Calculations on an O atom (neighbours Zn at 1.91 Å (which has 4 O), In at 2.04 Å (4 O), In at 2.09 Å (4 O); 1.81 Å from the defect) at an O vacancy (charge +1; the missing O was bonded to 3 In and 1 Zn; nearest metals In at 1.9 Å, Zn at 2.2 Å, In at 2.5 Å, In at 2.8 Å and In at 2.9 Å) in low-density amorphous InGaZnO4 (5.53 g/cm³) with r2SCAN meta-GGA (remark: not checked against measurements; a learned potential made the glass; this form is never the stable one in HSE06) yield an isotropic ¹⁷O hyperfine constant a_iso of -81.0 MHz, an oxygen-17 principal hyperfine parameter A of smallest magnitude of -72.0 MHz, a principal ¹⁷O HFCC (middle in magnitude) of -72.0 MHz and a largest-magnitude principal component of the oxygen-17 hyperfine interaction of -99.0 MHz.